Simulation summary

Q: What does LAK on r2SCAN geometries give for an O atom (bonded to 1 In and 3 Zn; 2.82 Å from the defect) at interstitial H (charge -1; as H on metal; nearest metals In at 2.1 Å, In at 2.2 Å, In at 2.2 Å, In at 2.9 Å and Zn at 2.9 Å) in amorphous In-Ga-Zn oxide (In:Ga:Zn = 5:1:6) (remark: such values missed their lab check; a learned potential made the glass; usually not the lowest form at this charge)?
A: The quadrupole coupling C_Q of ¹⁷O is -3.01 MHz.